First-principles data

| Formula | Symmetry | Theory | Result |
|---|---|---|---|
| rhombohedral scandium trialuminide | R$\bar{3}$m | DFT (r2SCAN) | unscreened plasma frequency 4.2 eV; RMS Fermi speed 0.64 ×10⁶ m/s; electron–phonon coupling-weighted log-average phonon energy ħω_log 26 meV; α²F(ω)/ω-weighted RMS phonon energy 30 meV; Eliashberg function moment 2∫ω α²F(ω) dω 200 meV²; phonon energy at 50% of the integrated e-ph coupling strength λ 30 meV |
| orthorhombic SmAuAl | Pnma | DFT (r2SCAN) | unscreened plasma frequency 3.4 eV; RMS Fermi speed 0.40 ×10⁶ m/s; electron–phonon coupling-weighted log-average phonon energy ħω_log 11 meV; α²F(ω)/ω-weighted RMS phonon energy 16 meV; Eliashberg function moment 2∫ω α²F(ω) dω 130 meV²; phonon energy at 50% of the integrated e-ph coupling strength λ 10 meV |
| SrNi2Al9 | P6/mmm | DFT (r2SCAN) | unscreened plasma frequency 4.2 eV; RMS Fermi speed 0.64 ×10⁶ m/s; N(E$_{F}$) for both spins 0.29 per eV per atom; total e–ph coupling constant 0.34; transport electron-phonon coupling constant 0.32; λ$_{tr}$-weighted median phonon energy 23 meV |
| WP2 | Cmc21 | DFT (r2SCAN) | unscreened plasma frequency 2.4 eV; RMS Fermi speed 0.43 ×10⁶ m/s; N(E$_{F}$) for both spins 0.17 per eV per atom; total e–ph coupling constant 0.19; transport electron-phonon coupling constant 0.19; λ$_{tr}$-weighted median phonon energy 31 meV |